First-principles data

trigonal Mo3S4Se2 (P3m1), in the unit cell of Zr3S4Se2 by HSE → largest spin moment on one atom 1.870 μB
B2 CoFe (Pm-3m) by GGA-PBEsol → density of states within about 0.2 eV of the Fermi level 0.793 states/eV per atom, mean Fermi velocity 3.716 10⁵ m/s, spin polarisation near the Fermi level -59.91 %, largest spin moment on one atom 2.775 μB [experimental value: ordered moment = 2.8 μB (for Fe, ordered alloy, approximate, neutron diffraction and magnetization)]
FePtNi10 (C2/m), -1.6% uniaxial strain along [010] by r²SCAN → longest distance from Pt to its first shell of neighbours 2.551 Å, mean transverse strain 0.621 %
hexagonal LaAu5 (P6/mmm) by HSE → density of states within about 0.2 eV of the Fermi level 0.432 states/eV per atom
TaNi6Cd (P4/mmm) by HISS → theoretical band gap 0.00 eV
wurtzite CdSe (P6_3mc), (10-10) biaxial strain, ε∥ = +2%, ε⊥ = 0 by vdW-DF → theoretical smallest direct gap 0.397 eV [experimental value: unstrained CdSe (α, P63mc): band gap = 1.74 eV (298 K)]
FrCuS (Cmcm) by r2SCAN+rVV10 → volume 34.0 Å³ per atom
orthorhombic SrSc2O4 (Pnma) by MACE-MPA-0 (machine-learned potential) → volume 12.8 Å³ per atom
orthorhombic CdPtSn2O6 (Cmmm), under uniaxial strain of -1.5% in the [001] direction by r²SCAN → lowest optical phonon at the zone centre (negative if imaginary) 62.42 cm⁻¹
cubic PdSiTe (F-43m), in the unit cell of PdGeTe by GGA-PBEsol → mean distance to the nearest neighbour 2.753 Å, mean distance from the Si site to its 4 nearest neighbours 2.753 Å
tetragonal Sc8Zr2MgZn (I4/mmm) by r²SCAN → density of states within about 0.4 eV of the Fermi level 1.273 states/eV per atom
cubic Pd4SnBi (F-43m) by PET-MAD-S 1.6 (machine-learned potential) → volume 18.4 Å³ per atom